First-principles data

Calculations on the scandium-tungsten pair (Sc<sub>Hf</sub>–W<sub>Hf</sub>) in ordered Hf<sub>0.5</sub>Zr<sub>0.5</sub>O<sub>2</sub> in Pc (polar orthorhombic phase, Hf and Zr in alternate (001) planes, charge 0, spin 1/2, about C1 symmetry, nucleus: Zr with 7 O at 2.03 to 2.27 Å, 3.41 Å from the atom with the most spin) with PBEsol on HSE06 geometries (remark: hardly checked against measurements for such a metal; the isotropic part is numerically unsure by about 3 MHz; the isotropic part lacks core polarization) yield an isotropic ⁹¹Zr hyperfine coupling a of -8.02 MHz. Calculations on lithium at a substitutional site (Li<sub>C</sub>) in cubic diamond (carbon) (charge +1, spin 1, about C3v symmetry, nucleus: C with 4 C at 1.47 to 1.55 Å, 1.47 Å from the atom with the most spin, mean of 6 alike) with r²SCAN on HSE06 geometries (remark: may be spin-contaminated; in a test radical the isotropic part was over 25% off the all-electron value) yield an isotropic ¹³C hyperfine coupling a of -8.00 MHz and an axial ¹³C hyperfine coupling b (A∥ = a + 2b) of 1.32 MHz. Calculations on the zirconium-nitrogen pair (Zr<sub>Al</sub>–N<sub>i</sub>) in wurtzite aluminium nitride (charge -1, spin 1/2, about C1 symmetry, nucleus: Al with 4 N at 1.78 to 1.92 Å, 1.78 Å from the atom with the most spin) with HSE06 (remark: this charge is never the stable one) yield a quadrupole coupling eQVzz/h of ²⁷Al of 9.78 MHz, a field-gradient asymmetry η of 0.88, a net spin on the atom (in its Voronoi cell) of 0.010 electrons, a net s spin on the atom (in its PAW sphere) of -0.001 electrons and a net d spin on the atom (in its PAW sphere) of 0.005 electrons. Calculations on the reaction OH(surface) + 1/2 Cl2(g) → Cl(surface) + 1/2 O2(g) + 1/2 H2(g) on Cl-for-OH exchanged Si(111) (2.6 per nm²) starting from one OH on every top Si (1.15 nm² supercell) with RPBE//r²SCAN+rVV10 (remark: r2SCAN+rVV10 missed its lab check on metals) yield a mean reaction energy (from zero up to this coverage) of 1.32 eV. With HSE06 ΔSCF, we obtain for an Al atom (bonded to 3 O at 1.86 to 1.90 Å and 1 Zr at 3.03 Å; 1.7 Å from the defect's centre; 1.7 Å into the amorphous Al2O3 from the interface) at an O vacancy (charge -1; spin moment 1 μB; 0.1 Å into the amorphous Al2O3 from the interface) in a stack of ZrO<sub>2</sub> on Al<sub>2</sub>O<sub>3</sub> (both amorphous) (remark: atoms' shifts narrowly missed their lab check; one small model of the interface; the mean of any spin-split line; the frozen core made Al's shifts 12% off in test molecules) a core-level Al 2p binding-energy shift (relative to the mean line inside the amorphous Al2O3 without the defect) of -1.47 eV. Calculations on a shorted capacitor of polar (Pca21) Hf0.5Zr0.5O2 (001) between O-ended RuO2(100) electrodes (8 cation planes thick, ordered alloy, rutile RuO2 strained to fit the film, abrupt single-domain model, polarization counted from cubic fluorite, with 1 O added for each outermost cation at its top interface, polarized toward the top interface) with r²SCAN+rVV10 (remark: not checked against measurements; carriers spilled into the film in r2SCAN+rVV10, so barriers and fields reflect a pinned band edge, not the interface; sensitive to spin in the reference capacitor; the reference film became distorted at an interface) yield a shift of the top interface's electron barrier from the stoichiometric interface's of 3.02 eV. Calculations on an O atom (neighbours Ga at 1.83 Å (which has 4 O), Ga at 1.85 Å (4 O), Zn at 1.96 Å (4 O)) in amorphous gallium-zinc oxide (2:1 Ga:Zn) (sample 8, generated by quenching, no defect introduced) with r²SCAN (remark: not checked against measurements; a learned potential made the glass) yield an initial-state O 1s binding-energy shift (relative to its element's mean in the defect-free film) of 0.10 eV. With RPBE//rev-vdW-DF2, we obtain for MoCl<sub>5</sub>* → MoCl<sub>4</sub>* + Cl* on the Si-terminated Mo<sub>3</sub>Si(110) surface with 3.0 N(CH<sub>3</sub>)<sub>2</sub>/nm² preadsorbed (supercell area of 1.35 nm²) (remark: the layer rearranges into a higher form than its reference, and a lower one may exist) an activation barrier from the adsorbed reactant of 0.27 eV, an energy of the transition state relative to the gas-phase reactant of -0.32 eV and an energy of the transition state less that on the clean surface, both relative to the gas of 1.43 eV.